Computed values

With HSE06, we obtain for a CuNi(101̄1) slab [R3̄m, no. 166] (thickness t = 4.3 Å) a theoretical bandgap of 0.0 eV.
With HSE06, we obtain for the (010) surface of NbW3Mo6 [P21/m] (8.9 Å film) a theoretical bandgap of 0.0 eV.
With SG4, we obtain for a (110) film of PdCu4Zn5 (about 8 Å thick, with Mg for the outermost Zn) a theoretical bandgap of 0.0 eV.
With HSE06, we obtain for AlZn₂AgSc₄ [R3̄m, no. 166] a theoretical bandgap of 0.0 eV.
With LDA, we obtain for the (100) surface of Cd4ZnS4Te [I-4m2] (8.3 Å film) a theoretical bandgap of 0.9 eV.
Calculations on Pd₄WHf₃Si₄ [Pm, no. 6] with HSE06 yield a theoretical bandgap of 0.0 eV.
Calculations on Hf₄LuYC₃N₃ [P2/m, no. 10] with HSE06 yield a theoretical bandgap of 0.0 eV.
Calculations on Ta₄SiSe₈ [F4̄3m, no. 216] with HSE06 yield a theoretical bandgap of 0.0 eV.